With HSE06 on r²SCAN geometries, we obtain for an O atom (bonded to 1 In, 2 Ga and 1 Zn; 3.28 Å from the defect) at interstitial H (charge -1; as a hydroxyl; nearest metals Zn at 2.5 Å, Zn at 2.6 Å, In at 2.6 Å, In at 2.8 Å and Ga at 2.9 Å) in InGaZnO<sub>4</sub> in the amorphous state (remark: such values missed their lab check; a learned potential made the glass; metals trap two of the electrons, and in HSE06 such forms are almost never as stable as charge +1; includes a lasting rearrangement of the glass) a quadrupole coupling C_Q of ¹⁷O of -2.33 MHz.
With LAK on r²SCAN geometries, we obtain for an O atom (bonded to 1 In and 2 Ga; 3.56 Å from the defect) at an O vacancy (charge 0; the missing O was bonded to 3 In and 1 Ga; nearest metals In at 1.5 Å, In at 1.9 Å, Ga at 2.4 Å, In at 2.8 Å and Zn at 3.2 Å) in a-In–Ga–Zn–O with cation ratio In:Ga:Zn = 2:1:1 (remark: such values missed their lab check; a learned potential made the glass; includes a lasting rearrangement of the glass) a quadrupole coupling C_Q of ¹⁷O of 3.45 MHz.
Calculations on an O atom (bonded to 2 In and 2 Zn at 1.92 to 2.27 Å) in a-In–Ga–Zn–O with cation ratio In:Ga:Zn = 4:2:3 (quenched structure 5, no defects) with r²SCAN with semicore states (remark: such values missed their lab check; a learned potential made the glass) yield a quadrupole coupling C_Q of ¹⁷O of 3.57 MHz.
With LAK on r²SCAN geometries, we obtain for an O atom (bonded to 2 In, 1 Ga and 1 Zn; 3.45 Å from the defect) at an O vacancy (charge 0; the missing O was bonded to 3 In and 1 Zn; nearest metals In at 1.9 Å, In at 2.0 Å, In at 2.4 Å, Zn at 2.7 Å and Ga at 3.6 Å) in a-In–Ga–Zn–O with cation ratio In:Ga:Zn = 4:1:1 (remark: such values missed their lab check; a learned potential made the glass; it may ionize in a larger cell) a quadrupole coupling C_Q of ¹⁷O of 1.18 MHz.
Calculations on an O atom (bonded to 3 In; 3.42 Å from the defect) at interstitial H (charge +1; as a hydroxyl; nearest metals Ga at 2.4 Å, In at 2.6 Å, In at 2.9 Å, In at 3.1 Å and In at 3.3 Å) in a-In–Ga–Zn–O with cation ratio In:Ga:Zn = 10:1:1 with HSE06 on r²SCAN geometries (remark: such values missed their lab check; a learned potential made the glass; includes a lasting rearrangement of the glass) yield a quadrupole coupling C_Q of ¹⁷O of 2.59 MHz.
Calculations on an O atom (bonded to 2 In and 1 Ga; to 3 In and 1 Ga without the defect; 3.71 Å from the defect) at interstitial H (charge +1; as a hydroxyl; nearest metals In at 2.4 Å, Ga at 2.6 Å, In at 2.7 Å, In at 2.9 Å and Ga at 3.2 Å) in amorphous In-Ga mixed oxide with a molar In-to-Ga ratio of 3:1 with LAK on r²SCAN geometries (remark: such values missed their lab check; a learned potential made the glass) yield a quadrupole coupling C_Q of ¹⁷O of 3.20 MHz.
Calculations on an O atom (bonded to 1 Ga and 2 Zn; to 1 Ga and 3 Zn without the defect; 3.70 Å from the defect) at an O vacancy holding two H (charge +2; as one H on metal and a hydroxyl; the missing O was bonded to 1 In, 1 Ga and 1 Zn; nearest metals Ga at 2.1 Å, Zn at 2.5 Å, In at 2.7 Å, Zn at 3.3 Å and Ga at 3.5 Å) in amorphous In-Ga-Zn oxide (In:Ga:Zn = 1:3:6) with LAK on r²SCAN geometries (remark: such values missed their lab check; a learned potential made the glass) yield a quadrupole coupling C_Q of ¹⁷O of 3.99 MHz.
Calculations on an O atom (bonded to 4 In at 2.11 to 2.32 Å) in a-In–Ga–Zn–O with cation ratio In:Ga:Zn = 5:1:3 (quenched structure 4, no defects) with HSE06 on r²SCAN geometries (remark: such values missed their lab check; a learned potential made the glass) yield a quadrupole coupling C_Q of ¹⁷O of 3.36 MHz.
With LAK on r²SCAN geometries, we obtain for an O atom (bonded to 3 In and 1 Ga at 1.91 to 2.34 Å) in a-In–Ga–Zn–O with cation ratio In:Ga:Zn = 2:1:3 (quenched structure 1, no defects) (remark: such values missed their lab check; a learned potential made the glass) a quadrupole coupling C_Q of ¹⁷O of 2.35 MHz.
With LAK on r²SCAN geometries, we obtain for an O atom (bonded to 1 In and 2 Ga; 2.96 Å from the defect) at an O vacancy holding one H (charge -1; as H on metal; the missing O was bonded to 1 In and 2 Ga; nearest metals Ga at 1.7 Å, In at 1.8 Å, Ga at 2.3 Å, Ga at 3.2 Å and Ga at 3.3 Å) in a-In–Ga–Zn–O with cation ratio In:Ga:Zn = 1:4:1 (remark: such values missed their lab check; a learned potential made the glass; metals trap two of the electrons, and in HSE06 such forms are almost never as stable as charge +1) a quadrupole coupling C_Q of ¹⁷O of 5.08 MHz.